{"formula": "inverse Heusler AlCoFe2", "xc": "DFT-r2SCAN", "modulus of rigidity [GPa]": 63, "Young's modulus E [GPa]": 168}
{"formula": "Y2CI2", "sg": "P-3m1", "xc": "r2SCAN+rVV10", "modulus of rigidity [GPa]": 23, "Young's modulus E [GPa]": 58}
{"formula": "ordered Mg0.25Hg0.75Se", "sg": "P-43m, no. 215", "xc": "r2SCAN+rVV10", "modulus of rigidity [GPa]": 13, "Young's modulus E [GPa]": 37}
{"formula": "AuY", "sg": "Cmcm, no. 63", "xc": "DFT-r2SCAN", "modulus of rigidity [GPa]": 16, "Young's modulus E [GPa]": 47}